Simulation summary

Q: What does rev-vdW-DF2 give for an adsorbed Pt monomer on clean W2N(001) in the tetragonal β-Mo2N-type phase (remark: the surface is metastable, as it has a lower form)?
A: The distance to the nearest W atom (at the easiest hop's saddle) is 2.38 Å, the height above the clean surface's outermost atom (at the easiest hop's saddle) is 1.94 Å, the Bader charge (at the easiest hop's saddle) is -0.63 e and the magnitude of its Hirshfeld spin moment (at the easiest hop's saddle) is 0.00 μB.

Task: estimate the r²SCAN+rVV10 result for a single Ru adatom on W(110) with Ga in a quarter of its top layer (remark: the added element's arrangement is assumed).
Answer: distance to the nearest W atom (at the easiest hop's saddle) 2.25 Å, height above the clean surface's outermost atom (at the easiest hop's saddle) 1.47 Å, Bader charge (at the easiest hop's saddle) -0.46 e and magnitude of its Hirshfeld spin moment (at the easiest hop's saddle) 0.77 μB